{"formula": "Ag6O2ClBr", "sg": "Cmmm", "xc": "r2SCAN", "remark": "doubtful", "ΔEf [eV/atom]": -0.27}